orthorhombic Cd5Hg2S6Se (Imm2, orthorhombic), -2% uniaxial deformation along [100] by Stillinger-Weber (force field) => volume 25.1 Å³/atom